DFT results

Within r²SCAN, Co1 Ni2 Sc4 [R-3m] is found to have a D_calc of 4.86 g/cc, a decomposition energy ΔE_d (compound minus competing phases) of 55 meV/atom, a cohesive energy of 4.62 eV per atom and a D(E_F) of 0.50 per eV per atom.

Ir1 O4 Sc1 [P2/c] was studied in r²SCAN, where its largest atomic magnetic moment equals 0.70 μB, its J_s equals 0.00 T, its spin polarization ratio at the Fermi energy (absolute value) equals 0.00 % and its energetic preference for ferromagnetism over the lowest-lying alternative ordering equals -25 meV per magnetic atom.

Within r²SCAN, GaAl2P3 [Cc] is found to have a shear modulus G of 53 GPa and a modulus of elasticity in tension of 134 GPa.

Sc1 Te1 [P6_3/mmc] was studied in GGA-PBEsol, where its formation energy per atom equals -1.22 eV per atom.

A (0001) slab of rhombohedral BiAlO3 [R3c] was studied in r²SCAN, where its surface energy γ equals 1.14 J m-2.

Within r2SCAN+rVV10, I1 S1 Sc1 [Pmmn] is found to have a bulk modulus B_0 of 25 GPa.

Cu2 Ti3 [P4/nmm] was studied in r²SCAN, where its mean atomic volume equals 14.8 Å³ per atom.

Bi3 Mg1 O7 [Pnma] was studied in r²SCAN, where its magnetic moment equals 0.00 μB per atom.

Within r²SCAN, a (105) slab of Ge1 Hf3 O8 [I-42m] is found to have a surface energy γ of 1.66 J m-2.

Within HSE, Er2 O11 Te4 [C2/c] (remark: 4f levels left out) is found to have a calculated band-gap energy of 4.71 eV.

ν-DyBO3 was studied in r²SCAN, where its formation energy per atom equals -3.38 eV per atom.

Within the bands' velocities (r2SCAN, with PBEsol's spin-orbit correction), Pt6 Y1 Zr1 [Fm-3m] (spin-orbit: if heavy) is found to have a plasma frequency (r2SCAN, with any SOC correction) of 3.65 eV.

Within r²SCAN, As2 Ba1 Mn2 [P-3m1] (remark: without scattering by spins) is found to have an aa component of the lattice thermal conductivity tensor at 300 K (BTE with r2SCAN force constants) of 7.10 W/(m·K), a r2SCAN lattice thermal conductivity κ_L in the b direction at 300 K from the phonon Boltzmann equation of 7.10 W/(m·K), a κ_L,c(300 K) from DFT (r2SCAN) + phonon BTE of 6.50 W/(m·K), a lattice contribution to the thermal conductivity at 300 K (directional average, single isotope per element, r2SCAN + BTE) of 6.93 W/(m·K) and a maximum directional lattice thermal conductivity at 300 K from the Boltzmann transport equation with r2SCAN of 7.10 W/(m·K).

Cu2 Mg1 S3 Si1 Te1 [Cm] was studied in HSE, where its calculated direct band gap equals 2.23 eV.

Within r2SCAN+rVV10, the (150) surface of MgSn2Sb2 [Cmc21] is found to have a surface energy γ of 0.43 J m-2.

Within r²SCAN, a (103) slab of Cu2 S2 Sr1 [I4_1/amd] is found to have a surface energy γ of 0.52 J m-2.